Crystal & Case & Method & Remark & Number of film–electrode O–O contacts per unit area [per nm²] & min. O–O contact length, film to electrode [angstrom] & d$_{avg}$ for O_film–O_electrode contacts [angstrom] & Areal density of O(film)–Ir(electrode) contacts [per nm²] & Length of the shortest contact between oxygen in the film and iridium in the electrode [angstrom] & avg. contact length, film O to electrode Ir [angstrom] \\
\hline
a shorted capacitor of polar (Pca21) Hf0.5Zr0.5O2 (001) between O-ended IrO2(100) electrodes & 8 cation planes thick, ordered alloy, rutile IrO2 strained to fit the film, abrupt single-domain model, polarization counted from cubic fluorite, with 1 O added for each outermost cation at its top interface, polarized away from the top interface, at the interface that the polarization points away from & r2SCAN+rVV10 & not checked against measurements; the film became distorted at an interface; the film reconstructed here & 3.8 & 1.43 & 1.45 & 7.6 & 1.85 & 1.95 \\